Simulation summary

Compound; System; Functional; Remark; Result
a free-standing (110) film of 6 cation layers cut from tetragonal (P42/nmc) Hf0.5Zr0.5O2; indexed on a 3.6 × 3.6 × 5.2 Å cell, Hf and Zr in alternate planes, with 4 H2O taken up on each face per 26 Å² cell; HSE06 on r2SCAN+rVV10 geometries; not checked against measurements; "energy with respect to the bulk monoclinic (P21/c) phase and isolated H2O at 0 K -91.2 meV per cation; parent bulk phase energy with the monoclinic (P21/c) bulk set to zero 124.8 meV per cation"
a free-standing (100) film of 6 cation layers cut from polar orthorhombic (Pca21) ZrO2; polar axis c, with 1 H2O taken up on each face per 26 Å² cell; r2SCAN+rVV10; not checked against measurements; "energy with respect to the bulk monoclinic (P21/c) phase and isolated H2O at 0 K 174.4 meV per cation; parent bulk phase energy with the monoclinic (P21/c) bulk set to zero 34.8 meV per cation"
slab model of the monoclinic HfO2 (-111) surface (P21/c, free-standing, 8 cation layers); double-sided H2O adsorption, 4 per side per 44 Å² cell; LDA on r2SCAN+rVV10 geometries; not checked against measurements; energy with respect to the bulk monoclinic (P21/c) phase and isolated H2O at 0 K -144.5 meV per cation